Simulation summary

Zr3Si3N8 (R3) | HSE06@PBE | computed largest spacing between adjacent energy levels near the Fermi level: 3.879 eV | computed energy gap between occupied and unoccupied states: 3.879 eV
Au3Bi intermetallic (Pmmn), (100) slab, 4.6 Å thick film | PBE (remark: doubtful) | near-Fermi-level density of states (DOS, window half-width ≈ 0.2 eV): 0.327 states/eV per atom
Ag2Tl2AsCl (Pmn21) | PBE | formation energy: -0.22 eV atom⁻¹
InGa7As8 (P1), neutral Ga vacancy (site 7 of 7), 32-atom cell | PBEsol (remark: doubtful) | net spin magnetic moment per cell: 0.011 Bohr magnetons | maximum local spin moment: 0.001 Bohr magnetons
GeAsSe, neutral arsenic vacancy in a sheet, supercell size: 24 atoms | PBE (remark: doubtful) | WF: 4.57 eV
SnSiGe2 (Pm), indium substituting for silicon (site 1 of 3), 1-in-6 replacement | PBE (remark: doubtful) | ΔE_sub: 0.29 eV
scandium indium aluminum nitride (ScInAlN3) (Cm) | HSE06 | computed energy gap: 3.16 eV
YTaBr2Cl6 (P1) | LDA (remark: doubtful: it includes the strain energy of another functional's geometry) | formation energy: -1.86 eV atom⁻¹
antifluorite magnesium stannide | LDA (remark: doubtful: it includes the strain energy of another functional's geometry) | formation energy: -0.24 eV atom⁻¹; vs observed: formation enthalpy = -80.4 kJ/mol, or -0.278 eV/atom (298 K, derived from thermodynamic data)
CdHgSSe (R3m), (11-20) slab, 4.2 Å thick film | HSE03 | E_vac − E_VBM: 6.07 eV
thorium manganese germanide (ThMn2Ge2) (I4/mmm) | SevenNet-l3i5 (machine-learned potential) | G_Hill: 41.52 GPa | aggregate Young's modulus Y (VRH): 109.5 GPa | elastic tensor component C11: 170.3 GPa | elastic tensor component C12: 96.18 GPa | elastic tensor component C13: 74.85 GPa | elastic tensor component C33: 109.6 GPa
cubic aluminum arsenide, (110) slab, 6.0 Å thick film | RPBE | computed energy gap: 0.29 eV; vs observed: bulk AlAs (cubic, F-43m): band gap = 2.16 eV (indirect)